Compound & System & Method & Remark & Result \\
\hline
hydroxylated m-HfO$_2$($\bar{1}$11) with terminal and bridging OH coverages of 2.3 and 2.3 nm⁻² & N atom (bonded to 2 C and Mo, and to Hf of the surface; one of 2 alike) of intact adsorbed Mo(NtBu)2(NMe2)2, areal coverage of 0.57 per square nanometer & HSE06 ΔSCF on r2SCAN+rVV10 geometries & its lab check passed, but had no case like this & N 1s binding energy (referenced to the vacuum level of the adsorbate-free surface, calibrated to one measured line) 402.87 eV \\
Ge(100)-(2×1), with one H on each dimer atom & N atom (in C9H17N2Zr; bonded to 2 C and Zr; one of 2 alike) of the adsorbed product of the step Ge-H* + ZrCp(NMe2)3 → Ge-Zr(C5H5)(NMe2)2* + HNMe2, coverage 0.78 per nm² & HSE06 ΔSCF on r2SCAN+rVV10 geometries & its lab check passed, but had no case like this; the product may have lower forms & N 1s binding energy (referenced to the vacuum level of the adsorbate-free surface, calibrated to one measured line) 402.68 eV \\
amorphous InGaZnO$_4$ with 6.9 OH groups/nm² & N atom (in C4H12N2Sn; bonded to 2 C and Sn; one of 2 alike) of the adsorbed product of the step O-H* + O-Sn(NMe2)3* → (O)2Sn(NMe2)2* + HNMe2 (earlier: Sn(NMe2)4 binds at O-H and loses NMe2 as HNMe2), areal coverage of 0.86 per square nanometer & HSE06 ΔSCF on r2SCAN+rVV10 geometries & its lab check passed, but had no case like this; one small patch, and a learned potential made the glass; the surface is metastable, as it has a lower form; the product may have lower forms & N 1s binding energy (referenced to the vacuum level of the adsorbate-free surface, calibrated to one measured line) 402.46 eV \\
bare (111)-oriented iridium surface & N atom (bonded to 2 H and C, and to Ir of the surface) of intact adsorbed tBuNH2, areal coverage of 0.98 per square nanometer & RPBE ΔSCF on r2SCAN+rVV10 geometries & its lab check passed, but had no case like this & N 1s core-level binding energy (CLBE, Fermi-level reference, aligned to one measured peak) 399.57 eV \\
bare GaAs(110) & N atom (bonded to 2 C and Zr; one of 2 alike) of intact adsorbed Zr(NMe2)4, coverage 0.74 per nm² & PBEsol ΔSCF on r2SCAN+rVV10 geometries & its lab check passed, but had no case like this & N 1s binding energy (referenced to the vacuum level of the adsorbate-free surface, calibrated to one measured line) 403.33 eV \\
OH-terminated anatase TiO$_2$(001) (4.7 terminal OH nm⁻²) & N atom (bonded to 3 H, and to Ti of the surface) of intact adsorbed NH3, areal coverage of 0.78 per square nanometer & r2SCAN ΔSCF on r2SCAN+rVV10 geometries & the real surface's full reconstruction is left out; at best metastable, as a reacted form is lower & N 1s binding energy (referenced to the vacuum level of the adsorbate-free surface, calibrated to one measured line) 405.87 eV \\
clean, symmetrically dimerized (2×1) diamond(100) surface & N atom (in C8H23HfN4; bonded to 2 C and Hf, and to C of the surface) of reacted Hf(NMe2)4 (split into C8H23HfN4 (on C) and H (on C)), areal coverage of 0.99 per square nanometer & r2SCAN ΔSCF on r2SCAN+rVV10 geometries & its lab check passed, but had no case like this; other products may be lower & N 1s binding energy (referenced to the vacuum level of the adsorbate-free surface, calibrated to one measured line) 404.84 eV \\
bare NiSi(010), in the setting Pnma, whose b is the shortest axis & N atom (bonded to 2 H and C, and to Si of the surface) of intact adsorbed tBuNH2, coverage 0.89 per nm² & RPBE ΔSCF on r2SCAN+rVV10 geometries & its lab check passed, but had no case like this; the thin slab distorts; the surface is metastable, as it has a lower form & N 1s core-level binding energy (CLBE, Fermi-level reference, aligned to one measured peak) 400.59 eV \\
bare TiN (100) substrate & N atom (in C4H12NSi; bonded to 2 C and Si, and to Ti of the surface) of the adsorbed product of the step SiH2(NEt2)2 → SiH2(NEt2)* + NEt2*, areal coverage of 0.86 per square nanometer & r2SCAN ΔSCF on r2SCAN+rVV10 geometries & its lab check passed, but had no case like this; the program warned about the relaxation's electronic state; the product may have lower forms; the hole is probably overscreened in this small cell & N 1s core-level binding energy (CLBE, Fermi-level reference, aligned to one measured peak) 400.04 eV; N 1s CLS relative to the substrate component 2.82 eV; final-state contribution to the N 1s core-level shift relative to the substrate peak 1.48 eV \\
bare (110)-oriented tantalum surface & N atom (in C6H18HfN3; bonded to 2 C and Hf, and to Ta of the surface; one of 2 alike) of the adsorbed product of the step Hf(NMe2)4 → Hf(NMe2)3* + NMe2*, areal coverage of 0.81 per square nanometer & PBEsol ΔSCF on r2SCAN+rVV10 geometries & its lab check passed, but had no case like this; the product may have lower forms & N 1s core-level binding energy (CLBE, Fermi-level reference, aligned to one measured peak) 398.83 eV \\
hydroxylated β-Ga$_2$O$_3$(010) surface with 5.8 terminal and 5.8 bridging OH groups per nm² & N atom (in C11H25HfN3; bonded to 2 C and Hf) of reacted HfCp(NMe2)3 (turned into C11H25HfN3 (with H2 from the slab, on O)), areal coverage of 0.73 per square nanometer & HSE06 ΔSCF on r2SCAN+rVV10 geometries & its lab check passed, but had no case like this; other products may be lower & N 1s binding energy (referenced to the vacuum level of the adsorbate-free surface, calibrated to one measured line) 403.12 eV \\
α-cristobalite SiO$_2$(101) surface with 4.9 single silanol groups per nm² & N atom (in NH; bonded to H, and to O of the surface; accepting an H bond from O) of reacted atomic N (turned into NH (with H from the slab, on O)), areal coverage of 0.61 per square nanometer & PBEsol ΔSCF on r2SCAN+rVV10 geometries & its lab check passed, but had no case like this; other products may be lower; less sure, as electrons probably drifted into a level that the hole pulls down; about the mean of a spin-split line & N 1s binding energy (referenced to the vacuum level of the adsorbate-free surface, calibrated to one measured line) 406.75 eV \\
bare AlN (10$\bar{1}$0) substrate & surface N atom (bonded to 3 Al, and to Cl of the adsorbate; level with the adsorbate-free surface's top heavy atom) beside reacted Cl2 (split into Cl (on Al) and Cl (on N)), areal coverage of 1.08 per square nanometer & r2SCAN ΔSCF on r2SCAN+rVV10 geometries & its lab check passed, but had no case like this; other products may be lower; less sure, as electrons probably drifted into a level that the hole pulls down & N 1s binding energy (referenced to the vacuum level of the adsorbate-free surface, calibrated to one measured line) 403.43 eV; N 1s CLS relative to the substrate component 2.32 eV; final-state contribution to the N 1s core-level shift relative to the substrate peak 0.20 eV \\
bare β-Si3N4(0001) & N atom (bonded to 2 C and Hf, and to Si of the surface; one of 3 alike) of intact adsorbed Hf(NEtMe)4, coverage 0.67 per nm² & r2SCAN ΔSCF on r2SCAN+rVV10 geometries & its lab check passed, but had no case like this; the surface is metastable, as it has a lower form; partly dissociated, with a bond stretched by over 18% & N 1s binding energy (referenced to the vacuum level of the adsorbate-free surface, calibrated to one measured line) 404.53 eV; N 1s CLS relative to the substrate component 1.89 eV; ΔBE_initial(N 1s) vs. substrate peak 1.78 eV; final-state contribution to the N 1s core-level shift relative to the substrate peak 0.11 eV \\
SiO$_2$/Si(001) (model 3) & added N atom (bonded to 2 H at 1.00 to 1.01 Å and 1 Si at 1.71 Å; 0.2 Å into the amorphous SiO2 from the interface) at a Si dangling bond (backed by three Si, a centre of the Pb family) with added NH2 (charge 0; 0.1 Å into the amorphous SiO2 from the interface) in a stack & PBEsol ΔSCF on HSE06 geometries & atoms' shifts narrowly missed their lab check; one small model of the interface & N 1s BE (vs. Si VBM, calibrated to one measured peak) 397.71 eV \\
ZrO$_2$($\bar{1}$11) (monoclinic, hydroxylated, bridging OH at 4.5 nm⁻²) & N atom (bonded to H and 2 C, and to Zr of the surface) of intact adsorbed HNMe2, areal coverage of 0.75 per square nanometer & r2SCAN ΔSCF on r2SCAN+rVV10 geometries & its lab check passed, but had no case like this & N 1s binding energy (referenced to the vacuum level of the adsorbate-free surface, calibrated to one measured line) 404.61 eV \\
bare GaN (10$\bar{1}$0) substrate & surface N atom (bonded to 3 Ga, and to In of the adsorbate; level with the adsorbate-free surface's top heavy atom) beside intact adsorbed InMe3, areal coverage of 1.01 per square nanometer & HSE06 ΔSCF on r2SCAN+rVV10 geometries & its lab check passed, but had no case like this; at best metastable, as a reacted form is lower & N 1s binding energy (referenced to the vacuum level of the adsorbate-free surface, calibrated to one measured line) 401.63 eV; N 1s CLS relative to the substrate component -0.16 eV \\
amorphous HfO2 between TiN(001) electrodes with 5.2 more O per nm² & N atom (bonded to 5 Ti at 2.06 to 2.10 Å; 3.0 Å from the defect's centre; 4.3 Å into the electrode from the electrode's other outer plane) at an N vacancy (4.3 Å into the electrode from the electrode's outer plane) in a stack & LAK ΔSCF on r2SCAN geometries & atoms' shifts narrowly missed their lab check; one small model of the interface; the stack has a lower, rebuilt form; includes a wider rearrangement of the stack & N 1s XPS peak position in binding energy (E$_F$ = 0, calibrated to one measured peak) 396.58 eV; N 1s XPS chemical shift from the mean line of the electrode interior in the defect-free stack -0.66 eV \\
clean cubic TaN(100) in a distorted geometry & surface N atom (bonded to 5 Ta, and to Si of the adsorbate; 0.6 Å below the adsorbate-free surface's top heavy atom) beside intact adsorbed SiH2(NHtBu)2, areal coverage of 0.65 per square nanometer & PBEsol ΔSCF on r2SCAN+rVV10 geometries & its lab check passed, but had no case like this; the thin slab distorts; the surface is metastable, as it has a lower form; the slab is probably too thin, so it may be 0.4 eV off & N 1s core-level binding energy (CLBE, Fermi-level reference, aligned to one measured peak) 398.29 eV; N 1s CLS relative to the substrate component -0.35 eV \\
bare (110)-oriented tungsten surface & N atom (in C12H30MoN4; bonded to 2 C and Mo, and to W of the surface) of reacted Mo(NtBu)2(NMe2)2 (split into C10H24MoN3 (on W) and C2H6N (on W)), areal coverage of 0.67 per square nanometer & RPBE ΔSCF on r2SCAN+rVV10 geometries & its lab check passed, but had no case like this; other products may be lower & N 1s core-level binding energy (CLBE, Fermi-level reference, aligned to one measured peak) 398.10 eV \\
bare (111)-oriented copper surface & N atom (bonded to C and Mo, and to Cu of the surface) of intact adsorbed Mo(NtBu)2(NMe2)2, areal coverage of 0.67 per square nanometer & RPBE ΔSCF on r2SCAN+rVV10 geometries & its lab check passed, but had no case like this & N 1s core-level binding energy (CLBE, Fermi-level reference, aligned to one measured peak) 397.58 eV \\
p(2×2) asymmetric-dimer reconstruction of clean Si(100) & N atom (in C4H10N; bonded to 2 C, and to Si of the surface) of reacted Ta(NtBu)(NEt2)3 (split into C12H29N3Ta (on Si) and C4H10N (on Si)), areal coverage of 0.42 per square nanometer & HSE06 ΔSCF on r2SCAN+rVV10 geometries & its lab check passed, but had no case like this; other products may be lower & N 1s binding energy (referenced to the vacuum level of the adsorbate-free surface, calibrated to one measured line) 402.68 eV \\
bare (0001)-oriented cobalt surface & N atom (bonded to N and O, and to Co of the surface) of intact adsorbed N2O, areal coverage of 1.19 per square nanometer & RPBE ΔSCF on r2SCAN+rVV10 geometries & at best metastable, as a reacted form is lower & N 1s core-level binding energy (CLBE, Fermi-level reference, aligned to one measured peak) 399.23 eV \\
amorphous Al$_2$O$_3$ with 7.2 OH groups/nm² & N atom (bonded to 2 C and Mo) of intact adsorbed Mo(NtBu)2(NMe2)2, areal coverage of 0.45 per square nanometer & PBEsol ΔSCF on r2SCAN+rVV10 geometries & its lab check passed, but had no case like this; one small patch, and a learned potential made the glass; the surface is metastable, as it has a lower form; at best metastable, as a reacted form is lower; a bond of the surface opens & N 1s binding energy (referenced to the vacuum level of the adsorbate-free surface, calibrated to one measured line) 403.77 eV \\
amorphous InGa$_3$Zn$_2$O$_8$ capped with amorphous HfO$_2$ & added N atom (bonded to 2 Ga at 1.87 to 1.88 Å, 1 Zn at 2.02 Å and 1 In at 2.17 Å; 6.3 Å into the amorphous InGa3Zn2O8 from the interface) at N on O's site with added H (charge 0; 4.9 Å into the amorphous InGa3Zn2O8 from the interface) in a stack & PBEsol ΔSCF on HSE06 geometries & atoms' shifts narrowly missed their lab check; one small model of the interface; includes a wider rearrangement of the stack & N 1s photoelectron binding energy E$_b$ (from the a-InGa$_3$Zn$_2$O$_8$ valence-band top, scale anchored to one experimental line) 395.72 eV \\
bare Pd(111) & N atom (bonded to 2 C and Si, and to Pd of the surface; one of 2 alike) of intact adsorbed SiMe2(NMe2)2, coverage 0.95 per nm² & PBEsol ΔSCF on r2SCAN+rVV10 geometries & its lab check passed, but had no case like this & N 1s core-level binding energy (CLBE, Fermi-level reference, aligned to one measured peak) 399.20 eV \\
amorphous InGaZnO$_4$ capped with amorphous Al$_2$O$_3$ & added N atom (bonded to 1 Ga at 1.93 Å, 1 Al at 1.95 Å and 2 In at 2.14 to 2.29 Å; 0.6 Å into the amorphous InGaZnO4 from the interface) at an O vacancy with 2 N in place of 2 O beside it (charge 0; 0.6 Å into the amorphous InGaZnO4 from the interface) in a stack & PBEsol ΔSCF on HSE06 geometries & atoms' shifts narrowly missed their lab check; one small model of the interface; includes a wider rearrangement of the stack & N 1s photoelectron binding energy E$_b$ (from the a-InGaZnO$_4$ valence-band top, scale anchored to one experimental line) 394.99 eV \\
hydroxylated bixbyite In2O3(111), with 3.4 bridging OH per nm² & N atom (in H3N2; bonded to H and N, and to 2 In of the surface) of the adsorbed product of the step OH* + N2H4 → NHNH2* + H2O, coverage 0.56 per nm² & HSE06 ΔSCF on r2SCAN+rVV10 geometries & the product may have lower forms & N 1s binding energy (referenced to the vacuum level of the adsorbate-free surface, calibrated to one measured line) 403.36 eV \\
amorphous In$_2$O$_3$ capped with amorphous HfO$_2$ & added N atom (bonded to 3 Hf at 2.12 to 2.24 Å and 1 In at 2.20 Å; at the interface) at an O vacancy with added N (charge -1; at the interface) in a stack & HSE06 ΔSCF & atoms' shifts narrowly missed their lab check; one small model of the interface & N 1s photoelectron binding energy E$_b$ (from the a-In$_2$O$_3$ valence-band top, scale anchored to one experimental line) 392.64 eV \\
Si$_{0.5}$Ge$_{0.5}$(100) surface with OH bound to the Si atom and H to the Ge atom of each dimer, on alternating sides of the row & N atom (bonded to 2 C and Hf; one of 3 alike) of intact adsorbed Hf(NMe2)4, areal coverage of 0.82 per square nanometer & r2SCAN ΔSCF on r2SCAN+rVV10 geometries & its lab check passed, but had no case like this; one random arrangement of the alloy; at best metastable, as a reacted form is lower & N 1s binding energy (referenced to the vacuum level of the adsorbate-free surface, calibrated to one measured line) 402.36 eV \\
p(2×1)-O/Mo(110) (0.5 ML, threefold hollow) & N atom (bonded to 2 C and Ti, and to Mo of the surface; one of 2 alike) of intact adsorbed Ti(NMe2)4, areal coverage of 0.89 per square nanometer & r2SCAN ΔSCF on r2SCAN+rVV10 geometries & its lab check passed, but had no case like this; at best metastable, as a reacted form is lower & N 1s core-level binding energy (CLBE, Fermi-level reference, aligned to one measured peak) 397.81 eV \\